r2SCAN gives InZr$_{4}$C$_{3}$ (space group #194) a surface energy of the most stable facet and termination in the C-rich limit of 0.84 J m-2 and a C-rich-limit work function ϕ of the energetically favoured termination of the easiest-to-form face of 4.28 eV.
r2SCAN gives the (001) surface of Al$_{4}$FeMn$_{3}$ (space group #123) a specific surface energy of 2.1 J m-2.
r2SCAN predicts that Ru$_{3}$Zr$_{3}$SiP$_{2}$ (space group #189) has a modulus of rigidity (G) of 110 GPa and an elastic modulus of 282 GPa.
r2SCAN gives the (021) surface of Cu$_{3}$AsSeS$_{3}$ (space group #8) (remark: on the Cu3As side of (021), O next to As, H to S) a ΔE‡_diss(H$_{2}$O*, r²SCAN) of 1.25 eV, a kinetic barrier to dissociative adsorption of H$_{2}$O gas with the r2SCAN meta-GGA of 0.87 eV, a dissociative chemisorption energy of H$_{2}$O with fragments on neighbouring sites at the r²SCAN level of 0.50 eV and a r2SCAN TS energy for H$_{2}$O dissociation relative to the gas-phase molecule and clean surface of 0.866 eV.
r2SCAN predicts that Ca2VWO6 (space group P21/c) has a bulk modulus B$_{0}$ of 167 GPa.
r2SCAN gives Ir$_{2}$Ti$_{2}$Ca (space group #139) a mean atomic volume of 19 Å^3/atom.
DD-RSH-CAM gives MoIn$_{6}$O$_{12}$ (space group #148) (against: water) a calculated E$_{g}$ (DD-RSH-CAM) of 4.52 eV.
r2SCAN gives the (110) surface of Lu2IrIn (space group Fm-3m) an electron work function of 3.9 eV.
r2SCAN+U gives W$_{8}$TiSc$_{7}$Sr$_{16}$O$_{48}$ (space group #2) (remark: the magnetic order is undecided) a magnetic moment of 0.1 Bohr magnetons per atom.
r2SCAN+rVV10 gives Bi$_{5}$Se$_{8}$ (space group #216) a ρ$_{calc}$ of 6.49 g cm⁻³, a ΔE vs. competing phases of 115 meV/atom, a cohesive energy (E$_{coh}$) of 2.95 eV atom⁻¹ and a Fermi-level density of states of 0.60 per eV per atom.
HSE06 gives Pb2CrO5 (space group C2/m) a calculated direct gap E$_{g}$^dir of 3.01 eV.
r2SCAN gives the (10$\bar{1}$2) surface of MoTiN$_{2}$ (space group #194) a specific surface energy of 2.3 J m-2.
r2SCAN predicts that Al$_{32}$PN$_{31}$ (space group #215) has a ρ$_{calc}$ of 3.23 g cm⁻³, a ΔE vs. competing phases of 65 meV/atom and a cohesive energy (E$_{coh}$) of 5.71 eV atom⁻¹.
r2SCAN+U, at the ground state's structure gives LuYO$_{4}$ (space group #8) an estimated energy separation from the Ce³⁺ 5d state to the conduction band minimum of 0.49 eV.
r2SCAN predicts that AuLaSb (space group #194) has a bulk modulus B$_{0}$ of 70 GPa.
r2SCAN predicts that the (110) surface of Pt$_{2}$TiMg (space group #225) has an electron work function of 4.2 eV.
LDA predicts that an isolated N solute atom in TaHf$_{5}$C$_{4}$ (space group #12) has a solution energy of N on the C site of -4.10 eV, a heat of solution of nitrogen on the carbon sublattice at the solubility limit of 0.15 eV and a ΔV per N-for-C substitution of -1.7 Å3.
r2SCAN predicts that the (111) surface of Ga$_{16}$Rh$_{7}$Hf$_{6}$ (space group #225) has a specific surface energy of 1.6 J m-2.
r2SCAN+rVV10 predicts that BaBS$_{3}$ (space group #1) has a static dielectric constant for point-charge screening of 8.7.
r2SCAN, of the electrons alone, at long wavelengths predicts that γ-TaON has a Δn of 0.226 and a refractive index of 2.593.
DD-RSH-CAM predicts that AlCa$_{3}$Na$_{3}$P$_{4}$ (space group #186) has a calculated DD-RSH-CAM E$_{g}$(min. direct) − E$_{g}$(fundamental) of 0.00 eV.
r2SCAN gives the (10$\bar{1}$0) surface of InHg$_{5}$Sm$_{3}$ (space group #193) a molecular H$_{2}$ adsorption energy (DFT, r2SCAN) of -0.22 eV.
r2SCAN+rVV10 gives the (102) surface of MgCaO$_{2}$ (space group #59) a specific surface energy of 1.0 J m-2.
HSE06 predicts that InYN$_{2}$ (space group #33) has a mean atomic volume of 17 Å^3/atom.